Simulation summary

Compound  Space group  Functional  Remark  E_f [eV atom⁻¹]
CuCaAlSe3  Cm, no. 8  HSE06  -  -1.1
Nb2ReS3Se3  Cm  HSE06  doubtful: it includes the strain energy of another functional's geometry  -0.9
WCo2Cu  I4/mmm  TM  -  0.1
BaMgS2  Pmmn, no. 59  HSE06  -  -1.9
Ag2SnGeTe4  Fmm2, no. 42  LDA  doubtful: it includes the strain energy of another functional's geometry  0.0
HfIrCu  Cmcm, no. 63  r²SCAN+rVV10  -  -0.7
ZrCrGaC  P3m1, no. 156  PBEsol  -  -0.4
Ti2CrPt9  P4/mmm, no. 123  MACE-MPA-0 (machine-learned potential)  -  -0.7
Mo2Ni7  C2/m, no. 12  r2SCAN  -  0.0
MgZr3O  Cmcm, no. 63  HSE06  -  -1.1
AlZr5C6  C2/m  PET-MAD-S 1.6 (machine-learned potential)  -  -0.7
Zr3Se2Te4  P-3m1, no. 164  LDA  -  -1.0
La2Ni4AlSi3  P-4m2, no. 115  HSE06  doubtful: it includes the strain energy of another functional's geometry  -0.8
Pb3Cd2S5  I4/mmm, no. 139  r²SCAN+rVV10  -  -0.7
SrCa3Zr2S4Te4  Amm2  SevenNet-l3i5 (machine-learned potential)  -  -1.5
MgAu2SiSe4  I-42m, no. 121  r2SCAN  -  -0.4
CoAu5In2Bi2  P3m1  mBEEF  doubtful: it includes the strain energy of another functional's geometry  0.0
MnPt2Co3  C2/m, no. 12  PBEsol  -  0.0
LaZnHfAs3  P21/m  HSE06  doubtful: it includes the strain energy of another functional's geometry  -1.1
Zr4Mn2Ir4NiPtAl4  I-42m, no. 121  MACE-MPA-0 (machine-learned potential)  -  -0.7
Ti2Pd2GeSi  Pmc21  PBEsol  -  -0.9
NaCaHfNbO6  F-43m, no. 216  SevenNet-0 (machine-learned potential)  -  -2.9
Sc6Ag2Ga3Sn  I4mm, no. 107  r2SCAN  -  -0.5
La4Pt3Zn  Pmm2  vdW-DF-cx  doubtful: it includes the strain energy of another functional's geometry  -0.9